Simulation summary

TASK gives Cu2GaAlO4 (Pnnm) (-1.5% biaxial strain in the (001) plane) a computed smallest direct gap of 2.413 eV. DFT-r2SCAN predicts that a 2D sheet of ScAsSe2Te has a computed smallest direct gap of 1.377 eV. DFT-PBEsol predicts that Y3Sc2AlN6 (Cm) has a mean distance from the Al site to its 6 nearest neighbours of 2.218 Å. DFT-PBE predicts that Cs2LaTa2O8 (P4/mmm) (+1.6% uniaxial strain along [100], other dimensions held) has an energy relative to the unstrained cell of 2.357 meV/atom and a uniaxial stress, positive in tension of 2.819 GPa. optB88-vdW+U predicts that cuprous chromite (C2/m) has a magnetic moment of 0.00 μB/atom. optB88-vdW predicts that Ba2AgSb (Fm-3m) (remark: without LO-TO splitting) has a highest zone-center phonon of 89 cm-1. SevenNet-0 (machine-learned potential) predicts that ordered Cd0.5Zn0.5Te (R-3m) has a volume of 26.4 Å³/atom. PBE+D3(BJ) predicts that PtS2 (P-3m1) (+2% biaxial strain in the (0001) plane) has a lattice constant a of 3.650 Å, a lattice constant c of 4.531 Å, a density of 8.230 g/cm³, a mean distance to the nearest neighbour of 2.409 Å, a shortest distance from Pt to its first shell of neighbours of 2.409 Å and a longest distance from Pt to its first shell of neighbours of 2.409 Å. When unstrained PtS2 (CdI2 type, P-3m1) is measured, a = 3.542, c = 5.043 Å (single crystal). When unstrained PtS2 (P-3m1) is measured, the density is 7.66 g/cm³ (298 K). r2SCAN+D3(BJ) predicts that ruthenium(III) bromide (P6_3/mcm) (+2.4% biaxial strain in the (0001) plane) has a strain normal to the (0001) plane of -0.393 %. SevenNet-0 (machine-learned potential) gives Co2NiPt (I4/mmm) a lowest optical phonon at the zone centre (negative if imaginary) of 121.6 cm⁻¹. DFT-PBE gives Tl2ZnZrS4 (C2/m) (remark: doubtful) an electron effective mass of 0.71 m_e. DFT-PBEsol predicts that ScZrRu3Ni3 (P-4m2) (at 7.5 GPa) has a lattice constant a of 3.794 Å, a lattice constant c of 7.324 Å, a density of 9.692 g/cm³, a mean distance to the nearest neighbour of 2.616 Å, a shortest distance from Ru to its first shell of neighbours of 2.606 Å and a longest distance from Ru to its first shell of neighbours of 2.683 Å. rev-vdW-DF2 predicts that TaMoSe3Te (P3m1) has a volume of 22.5 Å³/atom. PBE+D3(BJ) gives CsLuS2O8 (C2/m) a lowest optical phonon at the zone centre (negative if imaginary) of -83.85 cm⁻¹. WC predicts that InGaAl2O6 (R3) (-1.6% uniaxial strain along [0001]) has a computed band gap of 2.91 eV. DFT-PBEsol gives Nb2CN (Imma) a volume of 10.8 Å³/atom.